Compound, Space group, System, Functional, Remark, Result
bare Ti(0001), -, "surface Ti atom (bonded to 2 H and 9 Ti, and to 2 C and Si of the adsorbate; 0.5 Å above the adsorbate-free surface's top heavy atom) beside reacted SiMe3Cl (split into C3H7Si (on Ti), 2 × H (on Ti) and Cl (on Ti)), coverage 0.84 per nm²", r2SCAN on r2SCAN+rVV10 geometries, other products may be lower, "ground-state Bader charge of Ti 1.11 e; Bader charge on Ti in the core-hole state, including the charge of the hole 0.64 e"
indium monophosphide, "F-43m, no. 216", "periodically ordered alloy containing 1 S_P per 8 P lattice sites, neutral In8P7S supercell, space group F-43m, uniaxial tension along [111], all other stress components relaxed", DFT-PBEsol, not checked against measurements; earlier instabilities weren't tested, "ideal tensile strength (ITS, first local maximum in true stress) 9.58 GPa; ε_eng at peak tensile stress 13.8 %; Δσ_ideal/σ_ideal(pure host) -23.5 %"
the aqueous cleavage of the Ge-O bond of Ge(OH)3-OGe(OH)3 (a cluster model of GeO2) by acid hydrolysis with H3O⁺, -, "1 further explicit water, etchant at 1 mol/L, associative path", ωB97M-V/C-PCM//B3LYP-D4, this method missed its lab check; with so few waters the barrier may be far off, Δ‡G at 25 °C (greatest increase from the reactants or any preceding local minimum) 49.1 kJ/mol; log10 of the pseudo-first-order Eyring rate constant per bond in s⁻¹ at 25 °C and 1 mol/L etchant 4.2
bond scission of adsorbed CHCCHCHCO that gives CHCCHCHC* and O* on iridium (100), -, -, RPBE//rev-vdW-DF2, -, activation energy (E_a) relative to the adsorbed reactant state 0.91 eV
Ge4SeS3, "P-1, no. 2", "P_Ge, ordered alloy, host site 2i (neighbors: 2 × S, 1 × Se, ⟨d⟩ = 2.47 Å)", DD-RSH-CAM, this method missed its lab check, highest stable defect charge state 1 e; minimum stable charge q_min -1 e
extra Sc atom in hydrogenated amorphous silicon carbide (SiC:H) with 42% H, -, "lowest-energy site per supercell, averaged over supercells", DD-PBE0 on r2SCAN geometries, not checked against measurements; the glass is a bond-switching model; charge or spin leaves the guest in some cells, donor level (+1/0) above E_v 2.13 eV
"(0001) face of wurtzite-structure ZnO after hydroxylation, carrying 5.6 OH bridges per nm²", -, "Si atom (in H8NSi3; bonded to 2 H and N, and to O of the surface; Si-N 1.76 Å, Si-surface O 1.69 Å) of reacted trisilylamine (split into H8NSi3 (on O and Zn) and H (on Zn)), 0.92 nm⁻² coverage", PBEsol ΔSCF on r2SCAN+rVV10 geometries, "its lab check passed, but had no case like this; the slab has an unscreened polarization field; the slab's own field lowers the top's lines by roughly 0.2 eV against the substrate's; other products may be lower", BE(Si 2p3/2) relative to E_vac of the surface prior to adsorption (single-line experimental calibration) 104.86 eV
ZnTe, F-43m, "K on Zn's site, in the growth that favours it most, with chemical potentials relative to the elements of -1.99 eV for K and -0.96 eV for Zn", r2SCAN+rVV10 with HSE06 band edges, not converged with the cell's size; not checked against measurements, defect formation energy at the valence band maximum (q = +1) 2.02 eV; defect formation energy at the valence band maximum (q = -1) 2.81 eV; formation energy with the Fermi level at midgap 1.65 eV
"monoclinic ZrO2, space group P21/c, with La on 9.38% and V on 9.38% of cation sites", -, "cell and ions relaxed to zero stress, single Zr26La3V3O64 SQS cell", r2SCAN+rVV10, -, "CN_eff(La) 6.4; d_mean(La), bond length 2.358 angstrom; CN_eff(Zr) 6.3; d_mean(Zr), bond length 2.134 angstrom; CN_eff(V) 4.3; d_mean(V), bond length 1.805 angstrom"
reaction AlH3(N(CH3)3)* → AlH3* + N(CH3)3* on Mo(110) precovered with 2.3 (Cp) per nm², -, 1.75 nm² of surface per periodic cell, RPBE//rev-vdW-DF2, the clean surface was searched harder than the layer; the clean surface's cell may differ in width, ΔE_TS relative to the clean surface (gas-phase reference for both) 0.03 eV
o-hafnium(IV) oxide, "Pca2_1, no. 29", "nearest-neighbor Al_Hf–Al_Hf pair, charge -1, spin 1/2, about C1 symmetry, nucleus: Hf with 7 O at 2.05 to 2.31 Å, 3.56 Å from the atom with the most spin", DFT-HSE06, this charge is never the stable one; the electron may be partly the host's own; the isotropic part lacks core polarization, principal component of A(¹⁷⁷Hf) with the smallest absolute value -6.61 MHz; ¹⁷⁷Hf HFC principal value A_ii (second largest in magnitude) -7.87 MHz; largest-magnitude principal value of the ¹⁷⁷Hf hyperfine tensor -7.95 MHz
Sc in place of one Rh atom 0.7 Å below the stepped Rh(211) surface, -, -, r2SCAN+rVV10 on rescaled rev-vdW-DF2 geometries, the same calculation in rev-vdW-DF2 missed its lab check on pure metals; the slab may have a lower magnetic state, "energy to replace one rhodium atom with scandium using the elemental solids as reservoirs -2.98 eV; solute segregation energy (zero at the corresponding site 4.5 Å deep, negative where this site is more stable) -1.03 eV"